| crystal | space group | system | theory | remark | result |
|---|---|---|---|---|---|
| cubic pyrochlore Ca2Nb2O7 | - | K substitutional on Nb, 1/8 substitution | r2SCAN+D3(BJ) | doubtful: it includes the strain energy of another functional's geometry | substitutional energy 12.79 eV |
| Mg2Zn3SSe4 | #44 | Be substitutional on Mg (next to 4 Se), 1/10 substitution | HSE06 | - | substitutional energy 1.13 eV |
| Pd5CuSn2 | #55 | neutral vacancy on the Pd sublattice (site 2 of 3), 32-atom supercell | r2SCAN+SOC | - | near-Fermi-level density of states (DOS, window half-width ≈ 0.4 eV) 0.353 states/eV per atom |
| Zr4PdAu | #123 | neutral vacancy on the Pd sublattice, 24-atom supercell | HISS | - | near-Fermi-level density of states (DOS, window half-width ≈ 0.4 eV) 0.526 states/eV per atom |